crystal  symmetry  system  functional  defect formation enthalpy ΔHf [eV]
Bi3SbTe6  R3m  neutral missing tellurium atom, at the Te-rich extreme  r2SCAN+rVV10  1.68